Formula & Symmetry & System & Theory & Remark & Magnetic moment [μB per atom] \\
\hline
HfZrV$_2$S$_8$ & No. 12 & atomically thin sheet, 1L nanosheet & r²SCAN+D3(BJ) & - & 0.17 \\
Fe$_3$Al$_2$(100) & No. 43 & slab thickness = 8.6 Å & DFT-r2SCAN & doubtful: the cells may differ in a second way, such as a distortion that only some of them made, so their differences needn't come from the stated change & 1.43 \\
Hf$_4$CoZn & No. 123 & - & DFT-r2SCAN & - & 0.14 \\
ScZrRuCo & P4mm & - & DFT-PBEsol & doubtful & 0.04 \\
Fe$_3$Co$_2$Ni$_7$(001) & No. 5 & slab thickness = 12.1 Å & DFT-r2SCAN & - & 1.42 \\
MoFe$_2$Pt$_3$(110) & No. 123 & slab thickness = 5.7 Å & DFT-PBEsol & - & 1.11 \\
Ni$_2$NdP$_2$ & I4/mmm & - & HSEsol & - & 0.60 \\
Ti$_2$Mn$_3$PdCd$_2$ & No. 69 & - & DFT-r2SCAN & doubtful & 0.88 \\
Ni$_3$Pt$_2$RuCo & Imm2 & - & r²SCAN+rVV10 & - & 0.85 \\
CuCo$_2$As$_2$O$_8$ & No. 2 & - & DFT-HSE06 & - & 0.54 \\
ZrMnPt$_2$(100) & No. 119 & slab thickness = 3.9 Å & vdW-DF-C09 & - & 1.09 \\
Fe$_2$Co$_2$Ni(100) & No. 107 & slab thickness = 4.9 Å & HSEsol & doubtful: the run may have ended in a false, metastable or unconverged electronic or spin state & 2.25 \\
Co$_4$NiCu$_2$(11-20) & No. 160 & slab thickness = 3.7 Å & DFT-r2SCAN & - & 1.24 \\
D019 Co$_3$Pt(0001) & No. 194 & slab thickness = 8.2 Å & DFT (LDA) & - & 1.42 \\
NiCu(001) & No. 141 & slab thickness = 12.2 Å & DFT-HSE06 & - & 0.42 \\
Fe$_3$Co$_2$Ni$_3$(110) & No. 99 & slab thickness = 3.4 Å & DFT-r2SCAN & - & 1.94 \\
Hf$_3$TiBr$_{10}$I$_2$ & No. 8 & - & r²SCAN+D3(BJ) & - & 0.12 \\
TiVO$_3$ & No. 11 & - & DFT (LDA) & - & 0.00 \\
Fe$_3$Al(10-11) & No. 194 & slab thickness = 9.0 Å & BLYP & - & 1.71 \\
Mg$_4$NiO$_5$(100) & No. 12 & slab thickness = 8.6 Å & DFT-HSE06 & - & 0.20 \\
Mn$_3$Co(0001) & No. 194 & slab thickness = 5.8 Å & DFT-r2SCAN & - & 3.24 \\
CaMn$_2$C$_2$ & No. 70 & - & DFT-r2SCAN & - & 0.44 \\
Eu(10-11) & No. 194 & slab thickness = 11.6 Å & PBEsol+U & - & 7.57 \\
NiAu3 & P4/mmm & (110) surface, 4.1 Å film & DFT-HSE06 & - & 0.20 \\